DFT results

r2SCAN meta-GGA gives W (wolfram) [Im-3m] (tensile axis ∥ [111], all other σij = 0) a lateral strain ε_lat parallel to [1-10] at 1% axial extension of -0.3 %, a lateral strain ε_lat parallel to [1-10] at 2.5% axial extension of -0.7 %, a lateral strain ε_lat parallel to [1-10] at 5% axial extension of -1.4 %, a lateral strain ε_lat parallel to [1-10] at 7.5% axial extension of -2.1 %, a lateral strain ε_lat parallel to [1-10] at 10% axial extension of -2.8 % and a lateral strain ε_lat parallel to [1-10] at 12.5% axial extension of -3.4 %.
r2SCAN meta-GGA gives a periodically ordered alloy containing 1 Y_Al per 4 Al lattice sites in AlN (aluminium nitride) [P6_3mc] (hexagonal wurtzite, P3m1-symmetric Al3YN4 cell with no net charge, containing pure Y (0001) atomic layers, stretched along [0001], free of lateral and shear stress) a lateral strain ε_lat parallel to [2-1-10] at 15% axial extension of -1.9 %, a lateral strain ε_lat parallel to [2-1-10] at 16.2% axial extension of -1.9 % and a lateral strain ε_lat parallel to [2-1-10] at 17.5% axial extension of -1.6 %.
r2SCAN meta-GGA gives WSi2 [I4/mmm] (C11b structure, in tension along [101], other stresses relaxed) (remark: past the first instability in r2SCAN) an ε_trans (⊥ load, ⊥ [010]) at ε_axial = +12.5% of -1.2 %, an ε_trans (⊥ load, ⊥ [010]) at ε_axial = +15% of -1.3 % and an ε_trans (⊥ load, ⊥ [010]) at ε_axial = +17.5% of -1.5 %.
r2SCAN meta-GGA predicts that Cu (copper) [Fm-3m] (tensile axis ∥ [100], all other σij = 0) (remark: past the first instability in r2SCAN) has an ε_trans (⊥ load, ⊥ [010]) at ε_axial = +35% of -6.2 %, an ε_trans (⊥ load, ⊥ [010]) at ε_axial = +37.5% of -6.4 %, an ε_trans (⊥ load, ⊥ [010]) at ε_axial = +40% of -6.5 %, an ε_trans (⊥ load, ⊥ [010]) at ε_axial = +42.5% of -6.6 % and an ε_trans (⊥ load, ⊥ [010]) at ε_axial = +45% of -6.7 %.
r2SCAN meta-GGA gives an ordered alloy with P on 1 of 4 As sites in GaAs [F-43m] (neutral Ga4As3P cell of symmetry P-43m, in tension along [111], other stresses relaxed) a lateral strain ε_lat parallel to [1-10] at 15% axial extension of -1.4 % and a lateral strain ε_lat parallel to [1-10] at 17.5% axial extension of -1.3 %.
r2SCAN meta-GGA predicts that Ge (germanium) [Fd-3m] (tensile axis ∥ [110], all other σij = 0) has an ε_trans (⊥ load, ⊥ [001]) at ε_axial = +30% of -0.1 %.
r2SCAN meta-GGA gives an ordered alloy with Ge on 1 of 2 Si sites in Si [Fd-3m] (neutral SiGe cell of symmetry F-43m, in tension along [111], other stresses relaxed) a lateral strain ε_lat parallel to [1-10] at 15% axial extension of -1.2 %, a lateral strain ε_lat parallel to [1-10] at 17.5% axial extension of -1.3 %, a lateral strain ε_lat parallel to [1-10] at 20% axial extension of -1.4 % and a lateral strain ε_lat parallel to [1-10] at 22.5% axial extension of -1.5 %.
r2SCAN meta-GGA gives Ta (elemental tantalum) [Im-3m] (tensile axis ∥ [111], all other σij = 0) (remark: the structure may change to another form before the highest stress; past the first instability in r2SCAN) a lateral strain ε_lat parallel to [1-10] at 37.5% axial extension of -8.7 %, a lateral strain ε_lat parallel to [1-10] at 40% axial extension of -9.2 % and a lateral strain ε_lat parallel to [1-10] at 42.5% axial extension of -9.8 %.
r2SCAN meta-GGA predicts that InP (indium monophosphide) [F-43m] ([111] tensile test at a constant confining pressure of 8 GPa, other stresses relaxed, stress and strain measured from the hydrostatically compressed state) has an ε_trans (⊥ load, ⊥ [1-10]) at ε_axial = +27.5% of -5.0 % and an ε_trans (⊥ load, ⊥ [1-10]) at ε_axial = +30% of -3.9 %.
r2SCAN meta-GGA gives Mo (molybdenum) [Im-3m] (constant hydrostatic P = −2 GPa, tension ∥ [100], other σij relaxed, σ and ε referenced to the state under P alone) an ε_trans (⊥ load, ⊥ [010]) at ε_axial = +15% of -4.1 %.
r2SCAN meta-GGA predicts that LiTaO3 [R3c] (LiNbO3-type structure, in compression along [0001], other stresses relaxed) (remark: past the first instability in r2SCAN) has an ε_trans (⊥ load, ⊥ [2-1-10]) at ε_axial = −26% of 6.1 %, an ε_trans (⊥ load, ⊥ [2-1-10]) at ε_axial = −28% of 5.8 %, an ε_trans (⊥ load, ⊥ [2-1-10]) at ε_axial = −28.5% of 5.7 %, an ε_trans (⊥ load, ⊥ [2-1-10]) at ε_axial = −29% of 5.7 %, an ε_trans (⊥ load, ⊥ [2-1-10]) at ε_axial = −29.5% of 5.6 % and an ε_trans (⊥ load, ⊥ [2-1-10]) at ε_axial = −30% of 5.6 %.
r2SCAN meta-GGA predicts that In (indium metal) [I4/mmm] (body-centred tetragonal structure, in tension along [100], other stresses relaxed) (remark: in r2SCAN the structure is unstable, or nearly so, even before it's strained; past the peak, where the crystal may have given way) has a lateral strain ε_lat parallel to [010] at 2.8% axial extension of 1.3 %.
r2SCAN meta-GGA gives NiSi (nickel monosilicide) [Pnma] (MnP-type phase, cell edges b < a < c, stretched along [011] with zero transverse and shear stresses) (remark: the structure may change to another form before the highest stress; past the peak, where the crystal may have given way) a lateral strain ε_lat parallel to [100] at 19.7% axial extension of -7.4 %.
r2SCAN meta-GGA gives SiO2 [P3121] (α-quartz structure, in tension along [10-11], other stresses relaxed) (remark: the indices depend on the axes' setting, which may be turned 180° about c from the usual one) a lateral strain ε_lat parallel to [-12-10] at 27.5% axial extension of -7.4 %, a lateral strain ε_lat parallel to [-12-10] at 30% axial extension of -8.0 %, a lateral strain ε_lat parallel to [-12-10] at 32.5% axial extension of -8.3 %, a lateral strain ε_lat parallel to [-12-10] at 35% axial extension of -8.7 % and a lateral strain ε_lat parallel to [-12-10] at 37.5% axial extension of -8.8 %.
r2SCAN meta-GGA gives C [Fd-3m] (in compression along [100], other stresses relaxed) a lateral strain in the [010] direction at 0.8% axial compression of 0.1 %, a lateral strain in the [010] direction at 2% axial compression of 0.2 %, a lateral strain in the [010] direction at 4% axial compression of 0.5 %, a lateral strain in the [010] direction at 6% axial compression of 0.8 %, a lateral strain in the [010] direction at 8% axial compression of 1.2 % and a lateral strain in the [010] direction at 10% axial compression of 1.6 %.
r2SCAN meta-GGA predicts that GaN [P63mc] (wurtzite structure, under a constant hydrostatic tension of 2 GPa, in tension along [2-1-10], other stresses relaxed, stress and strain counted from the hydrostatic state) has a lateral strain ε_lat parallel to [0001] at 30% axial extension of -5.1 %.
r2SCAN meta-GGA gives TaN (tantalum(III) nitride) [Fm-3m] (tensile axis ∥ [111], all other σij = 0) (remark: in r2SCAN the structure is unstable, or nearly so, even before it's strained) an ε_trans (⊥ load, ⊥ [1-10]) at ε_axial = +60% of -8.9 %.
r2SCAN meta-GGA gives ZrO2 [P42/nmc] (tetragonal structure, in tension along [001], other stresses relaxed) (remark: past the first instability in r2SCAN) a lateral strain ε_lat parallel to [100] at 5% axial extension of -0.5 %, a lateral strain ε_lat parallel to [100] at 7.5% axial extension of -0.6 %, a lateral strain ε_lat parallel to [100] at 10% axial extension of -0.8 %, a lateral strain ε_lat parallel to [100] at 12.5% axial extension of -0.9 %, a lateral strain ε_lat parallel to [100] at 15% axial extension of -1.1 % and a lateral strain ε_lat parallel to [100] at 17.5% axial extension of -1.2 %.